Task: estimate the DFT-PBEsol result for W3MoCu2Al10 (space group P4/mmm) (+1% biaxial strain in (001), no Poisson relaxation) (remark: doubtful: the average over energy may be far from the value at the Fermi level itself, and can even change the other way).
Answer: density of states N(E) averaged over approximately E_F ± 0.4 eV 0.190 states/eV per atom

Q: What does mTASK give for Zr3P4 (space group I-43d)?
A: The density of states N(E) averaged over approximately E_F ± 0.4 eV is 0.148 states/eV per atom.

Q: What does DFT-PBEsol give for Pd2Al (space group Pnma)?
A: The density of states N(E) averaged over approximately E_F ± 0.4 eV is 0.373 states/eV per atom.

Q: What does DFT-HSE06 give for MgMnCoPt (space group P-42m) (+1% biaxial strain in the (100) plane)?
A: The density of states N(E) averaged over approximately E_F ± 0.4 eV is 0.384 states/eV per atom, the spin polarization ratio near the Fermi energy is -35.08 %, the largest local magnetic moment (spin contribution) is 4.267 μB, the strain energy per atom is 1.042 meV per atom and the average of the two in-plane principal stresses (tension taken as positive) is 1.147 GPa.

Task: estimate the optB88-vdW result for C24H12Cl4N4O2S8 (space group P-1).
Answer: density of states N(E) averaged over approximately E_F ± 0.4 eV 0.080 states/eV per atom

Task: estimate the DFT (LDA) result for Ni5B2 (space group Cmmm) (spins ferromagnetic).
Answer: density of states N(E) averaged over approximately E_F ± 0.4 eV 0.996 states/eV per atom, spin polarization ratio near the Fermi energy -10.98 % and largest local magnetic moment (spin contribution) 0.259 μB

Task: estimate the DFT (LDA) result for Sc4SiGe3 (space group Cm) (Cm order).
Answer: density of states N(E) averaged over approximately E_F ± 0.4 eV 0.536 states/eV per atom

Q: What does r2SCAN+rVV10 give for La3Pd2O7 (space group I4/mmm)?
A: The density of states N(E) averaged over approximately E_F ± 0.4 eV is 0.170 states/eV per atom.